Relaxed structures from a DFT study of the reaction Al(N(CH3)2)3* → Al(N(CH3)2)2* + N(CH3)2* on Al-terminated θ-CuAl2(001) precovered with 3.8 N(CH3)2 per nm²

They can include metastable forms and reference structures, such as a clean host or a free molecule. Learned potentials proposed many of the starting structures, and made any amorphous part.

A slab (Al80C14Cu30H42N7), relaxed in rev-vdW-DF2 with the first 60 atoms held:
173
Lattice="13.5152 0 0 0 13.5152 0 0 0 27.5" pbc="T T F"
Al 2.275 0.068 6
Al 5.474 0.428 6
Al 13.447 2.275 6
Al 3.131 2.635 6
Al 7.681 2.771 6
Al 10.88 3.131 6
Al 5.338 4.978 6
Al 8.537 5.338 6
Al 13.087 5.474 6
Al 2.771 5.834 6
Al 10.744 7.681 6
Al 0.428 8.041 6
Al 4.978 8.177 6
Al 8.177 8.537 6
Al 2.635 10.384 6
Al 5.834 10.744 6
Al 10.384 10.88 6
Al 0.068 11.24 6
Al 8.041 13.087 6
Al 11.24 13.447 6
Cu 0 0 7.218
Cu 9.461 1.352 7.218
Cu 5.406 2.703 7.218
Cu 1.352 4.055 7.218
Cu 10.812 5.406 7.218
Cu 6.758 6.758 7.218
Cu 2.703 8.109 7.218
Cu 12.164 9.461 7.218
Cu 8.109 10.812 7.218
Cu 4.055 12.164 7.218
Al 3.987 0.924 8.435
Al 7.186 1.284 8.435
Al 11.736 1.419 8.435
Al 1.419 1.779 8.435
Al 9.393 3.627 8.435
Al 12.591 3.987 8.435
Al 3.627 4.122 8.435
Al 6.826 4.482 8.435
Al 1.284 6.33 8.435
Al 4.482 6.69 8.435
Al 9.033 6.826 8.435
Al 12.232 7.186 8.435
Al 6.69 9.033 8.435
Al 9.889 9.393 8.435
Al 0.924 9.529 8.435
Al 4.122 9.889 8.435
Al 12.096 11.736 8.435
Al 1.779 12.096 8.435
Al 6.33 12.232 8.435
Al 9.529 12.591 8.435
Cu 0 0 9.653
Cu 9.461 1.352 9.653
Cu 5.406 2.703 9.653
Cu 1.352 4.055 9.653
Cu 10.812 5.406 9.653
Cu 6.758 6.758 9.653
Cu 2.703 8.109 9.653
Cu 12.164 9.461 9.653
Cu 8.109 10.812 9.653
Cu 4.055 12.164 9.653
Al 5.478 0.373 10.721
Al 3.127 2.524 10.721
Al 5.316 4.971 10.744
Al 8.493 5.27 10.743
Al 13.107 5.5 10.715
Al 0.438 8.017 10.742
Al 4.991 8.222 10.74
Al 8.014 13.085 10.679
Al 13.447 2.288 10.827
Al 7.672 2.749 10.836
Al 10.914 3.154 10.807
Al 2.806 5.808 10.79
Al 10.729 7.682 10.809
Al 8.216 8.521 10.784
Al 2.598 10.416 10.791
Al 10.39 10.964 10.777
Al 0.093 11.264 10.84
Al 11.223 13.486 10.846
Al 5.843 10.813 10.858
Al 2.238 13.451 10.942
Cu 5.462 2.651 12.074
Cu 1.396 4.046 12.083
Cu 10.784 5.4 12.145
Cu 6.754 6.699 12.104
Cu 2.699 8.087 12.098
Cu 8.102 10.757 12.117
Cu 9.471 1.4 12.172
Cu 12.173 9.544 12.152
Cu 4.02 12.125 12.243
Cu 0.029 0.007 12.299
Al 7.042 0.843 12.852
Al 1.666 1.773 12.949
Al 9 6.835 12.947
Al 12.459 7.194 12.893
Al 6.573 8.977 12.912
Al 0.989 9.616 12.925
Al 4.203 9.809 12.932
Al 4.093 0.92 13.047
Al 11.824 1.738 12.971
Al 9.089 3.702 12.958
Al 4.441 6.611 13.043
Al 9.912 9.356 12.953
Al 11.855 11.907 12.99
Al 3.641 4.012 13.086
Al 1.397 6.294 13.142
Al 9.143 12.663 13.144
Al 12.783 4.408 13.161
Al 6.39 4.568 13.217
Al 6.295 11.836 13.622
Al 1.945 12.45 13.826
N 12.272 3.08 14.543
N 9.447 8.085 14.504
N 7.738 4.021 14.575
N 1.286 10.578 14.6
N 10.52 12.339 14.559
H 10.696 0.925 14.822
H 6.907 2.06 14.789
H 10.445 4.129 14.807
H 11.247 6.976 14.87
H 7.8 9.411 14.893
H 0.608 2.074 14.957
H 8.443 5.973 15.02
H 3.321 10.023 14.989
H 10.414 10.257 14.988
H 12.834 11.295 14.989
C 10.757 0.002 15.418
C 7.378 2.846 15.398
C 11.186 3.581 15.408
C 10.509 7.593 15.408
C 8.349 8.582 15.372
C 0.065 10.618 15.433
H 4.402 13.22 15.37
C 13.34 2.654 15.471
C 8.074 5.082 15.541
H 13.12 9.617 15.526
C 2.334 10.021 15.484
C 10.261 11.222 15.492
N 6.427 11.663 15.483
N 2.296 13.16 15.524
H 7.633 7.789 15.642
H 5.463 9.8 15.712
H 7.477 13.477 15.697
H 2.109 8.979 15.773
H 8.267 2.421 15.896
H 11.043 8.426 15.9
H 9.234 11.259 15.887
H 11.737 13.46 15.922
C 3.586 0.038 16.033
H 10.688 2.764 15.96
H 0.305 3.523 15.954
H 11.588 4.298 16.148
H 7.185 5.374 16.129
H 0.277 13.294 16.115
H 9.971 0.072 16.192
H 3.675 1.143 16.175
H 6.643 3.132 16.172
H 8.853 4.746 16.247
H 10.077 6.955 16.199
H 12.92 2.005 16.257
H 8.765 8.995 16.307
C 5.83 10.642 16.319
H 10.969 11.254 16.338
C 6.972 12.717 16.315
H 2.439 10.649 16.384
H 0.296 10.995 16.441
C 1.289 13.42 16.525
H 1.364 0.94 16.922
H 4.978 11.03 16.92
H 6.196 13.235 16.92
H 7.713 12.319 17.044
H 3.783 13.092 17.027
H 6.565 10.238 17.05
H 1.387 12.751 17.412
